Computed values

FE Hf₀.₅Zr₀.₅O₂(111) (Pca2_1) between (111)-oriented platinum plates with no voltage across them, 6 cation planes thick, ordered alloy, fcc Pt strained to fit the film, abrupt single-domain model, polarization counted from cubic fluorite, with Si in place of all the outermost cations at its top interface, polarized toward the top interface / TASK on r2SCAN+rVV10 geometries (remark: not checked against measurements; an electrode reconstructed; rough, as the potential in the film isn't linear) / E⊥ in the film (normal to the film plane, negative if opposing P): -2.7 MV/cm
gaseous Ti(GeH3)(NMe2)3⁻, doublet, anion of: tris(dimethylamido)(germyl)titanium / ωB97X-D3(BJ) / distance between the titanium and germanium atoms: 2.680 Å / shortest distance from the central titanium atom to a ligand nitrogen atom: 1.955 Å / maximum Ti–N distance (central atom to ligand): 1.973 Å / smallest germanium–titanium–nitrogen angle: 108 deg / largest Ge–Ti–N bond angle: 109 deg / smallest N–Ti–N valence angle: 109 deg
adsorbate-free monoclinic HfO₂(1̄11), one impact of a neutral 5 eV H atom, target at 0 K, bombarded at normal incidence, line of incidence 0.80 Å from O (1.2 Å below the surface) and 1.59 Å from Hf (1.2 Å below), depth zero at the highest host atom, negative on the vacuum side / r2SCAN molecular dynamics (remark: one trajectory, not a mean) / shortest projectile–atom distance in the 0.3 fs snapshot: 3.15 Å / shortest projectile–atom distance in the 2.3 fs snapshot: 2.76 Å / shortest projectile–atom distance in the 4.3 fs snapshot: 2.22 Å / shortest projectile–atom distance in the 6.3 fs snapshot: 1.65 Å / shortest projectile–atom distance in the 8.5 fs snapshot: 1.16 Å / shortest projectile–atom distance in the 11.7 fs snapshot: 0.92 Å
metathesis reaction NiHCl + AlH₃ → NiH₂ + AlH₂Cl in the gas phase / PBE0-D3(BJ)//ωB97X-D3(BJ) (remark: not checked against measurements; a ground state's spin is unsure) / ΔH of reaction at 298 K: -12.9 kJ/mol
W-substituted α-Ga₂O₃ (R-3c) ([W] = 2.6×10²¹ cm⁻³, 6.25% of Ga sites), periodically doped with neutral impurities, r2SCAN cell parameters from before doping, excluding SOC / r2SCAN (remark: not checked against measurements) / M_tot per dopant: 3 μB / local magnetic moment of W: 2.27 μB / magnetic moment on the nearest neighbors of W: 0.14 μB
Pt on Zr's site in amorphous Ru50Zr50, mean over sites / r2SCAN (remark: a learned potential made the glass) / Bader charge of Pt: -1.16 e / V_Bader(Pt): 21.6 Å3 / local magnetic moment of Pt: 0 μB / shortest Pt–X distance (X = any atom): 2.73 Å
antipolar Pbca HfO₂:Y (Y on 6.25% of cation sites, compensating O vacancies on 1.56% of O sites), adjacent cation planes normal to c of the polar phase filled with dopant in turn, fully relaxed Hf₃₀Y₂O₆₃ supercell / HSE06 on r2SCAN+rVV10 geometries (remark: not checked against measurements) / computed VBM–CBM gap (counting any defect levels): 4.98 eV
wurtzite AlN [P63mc], Ti on Al's site next to interstitial H, charge +1, spin 1/2, about Cs symmetry, nucleus: Al with 4 N at 1.89 to 1.90 Å, 3.2 Å from the atom with the most spin, mean of 2 alike / DD-PBE0 on HSE06 geometries (remark: this charge is never the stable one) / aluminum-27 nuclear quadrupole coupling eQV_zz/h: 1.40 MHz / ∫(ρ↑ − ρ↓) dV over the atom's Voronoi cell: 0.003 electrons
the aqueous equilibrium [Cr(C2H3N3)(H2O)5]³⁺ + C2H3N3 ⇌ [Cr(C2H3N3)2(H2O)4]³⁺ + H2O, ligand, in any protonation state: 1,2,4-triazole / ωB97M-V/SMD//B3LYP-D4 with no outer waters (remark: this method missed its lab check; the method's mean absolute error on like measurements is 9.3 log units) / common logarithm of the equilibrium binding constant at 25 °C: 3.2 / standard-state reaction Gibbs free energy (25 °C): -18.3 kJ/mol
bixbyite indium sesquioxide [Ia3̄, #206], substitutional nitrogen on the oxygen site next to substitutional magnesium on the indium site, charge +2, spin 1, on the In site with 6 O at a mean 2.19 Å, about C1 symmetry, nucleus: In with 5 O at 2.09 to 2.19 Å and 1 N at 2.55 Å, 2.55 Å from the atom with the most spin / HSE06 (remark: the isotropic part lacks core polarization) / indium-115 isotropic HFC constant: -22.0 MHz / axial component of the ¹¹⁵In hyperfine tensor, (A∥ − a_iso)/2: 5.94 MHz
hexagonal cadmium selenide (CdSe) [P6₃mc, #186], Al substituting for Cd at the I2 intrinsic stacking fault on (0001), in the q = +1 charge state / r2SCAN (VASP) (remark: not checked against measurements; uncertain by about 0.01 eV from the potential step across the fault) / dopant segregation energy at the site closest to the fault plane, taken from the side of the polar fault with the lower dopant energy, negative values meaning segregation is favored: 0.023 eV / dopant segregation energy at the most favorable site near the fault, taken from the side of the polar fault with the lower dopant energy, negative values meaning segregation is favored: -0.004 eV
intermediate in the aqueous cleavage of the Si-N bond of Si(NH2)3-NH2 (a cluster model of silicon nitride) by water, no further explicit waters, etchant at 1 mol/L, associative path; at this point: adduct / ωB97M-V/SMD//B3LYP-D4 / Wiberg bond index (WBI) for the Si-N bond to the departing group: 0.33 / IAO net charge q(Si) of the central atom: 1.72 e / intrinsic atomic orbital (IAO) charge of the departing nitrogen: -0.77 e / Wiberg bond index of the newly formed Si–O bond: 0.59
amorphous In-Ga-Zn oxide (In:Ga:Zn = 2:3:1), O atom (bonded to 1 In and 2 Ga; 3.10 Å from the defect) at an O vacancy (charge 0; the missing O was bonded to 1 In and 2 Ga; nearest metals Ga at 1.5 Å, In at 1.9 Å, Ga at 2.4 Å, Ga at 3.3 Å and Ga at 3.7 Å) / LAK on r2SCAN geometries (remark: such values missed their lab check; a learned potential made the glass) / ¹⁷O QCC (C_Q): 6.25 MHz
borophosphosilicate glass with three B and two P to 14 Si (modelled as Si28B6P4O75), reaction B-O + HBr → B-Br + H-O of one molecule with one B-O bond, at one 1.38 Å bond picked as typical, with the attacked B bonded to 3 O, and the leaving O to 1 B and 1 P at an angle of 142° to the bond / r2SCAN on r2SCAN+rVV10 geometries (remark: barely checked against measurements; the glass is a bond-switching model; probably about 0.2 eV too low, to judge by coupled cluster on molecules; a higher saddle may lie on the way) / energy of the transition state with respect to the separated reactants (free molecule and glass): 1.87 eV / reaction barrier measured from the molecule's most stable state beside the bond: 1.57 eV
single Sb_Al defect 5.7 Å beneath the Al-terminated NiAl(100) surface / BEEF-vdW on rescaled rev-vdW-DF2 geometries (remark: the same calculation in rev-vdW-DF2 missed its lab check on pure metals; the clean slab may be magnetic) / energy change on replacing one aluminum atom with antimony drawn from gaseous SbH₃ less 3/2 H₂, the removed atom going to solid aluminum: 0.85 eV
a shorted capacitor of wurtzite Al0.86B0.14N (0001) between Ti(0001) electrodes, 8 cation planes thick, ordered alloy with zigzag chains of the rarer cation, hcp Ti strained to fit the film, single domain / r2SCAN+rVV10 (remark: not checked against measurements; an electrode reconstructed; an interface reacted) / fraction of the bulk out-of-plane polarization retained at the center of the film: 101 %